Computed values

At the PBEsol on HSE06 geometries level, substitutional magnesium on the silicon site (MgSi) in β-Si3N4 (charge 0, spin 1, about Cs symmetry, nucleus: N with 3 Si at 1.74 to 1.77 Å, 2.84 Å from the atom with the most spin, mean of 2 alike) shows a ¹⁴N Fermi contact hyperfine constant of 2.25 MHz, a ¹⁴N anisotropic hyperfine constant b (A∥ = a + 2b) of 2.78 MHz, an e²Qq/h (¹⁴N) of -1.25 MHz and a spin-up minus spin-down electron count in the atom's Voronoi cell of 0.105 electrons.